Within r2SCAN, ZrMnAs in I4/mmm is found to have an electrons per atom (filled shells, Zr 4d) of 3.3, a band centre from the Fermi level (filled shells, Zr 4d) of -2.65 eV, an electrons per atom (filled shells, Mn 3d) of 5.6, a band centre from the Fermi level (filled shells, Mn 3d) of -3.07 eV, an electrons per atom (filled shells, As 4s) of 1.5 and a band centre from the Fermi level (filled shells, As 4s) of -12.42 eV.
Mg5Ag4Al in P4/mmm was studied in r2SCAN, where its mean Bader basin volume (Mg) equals 6.3 Å³, its mean Bader basin volume (Ag) equals 29.9 Å³ and its mean Bader basin volume (Al) equals 31.0 Å³.
Fe2CoAl4 in I4/mmm was studied in r2SCAN, where its magnetisation equals 0.27 T and its spin polarisation at Fermi level equals -5 %.
Within r2SCAN, SrPd4Te2 in P42/mnm is found to have an absorption of a small sphere in water (400 to 700 nm) of 20 μm²/μm³ and an absorption of a small sphere in water (700 to 1350 nm) of 6.2 μm²/μm³.